{"formula": "CuMgPu2O8", "sg": "Cmmm", "xc": "DFT (r2SCAN)", "density of states effective mass for electrons [m_0]": 1.2, "N_c at 300 K [per cm³]": 3.2e+19, "energy of the next same-spin conduction band above the lowest conduction band [eV]": 0.61, "absolute energy difference between the majority- and minority-spin conduction band edges [eV]": 1.23, "effective mass of holes [m_0]": 2.2, "m*_DOS,h [m_0]": 3.6}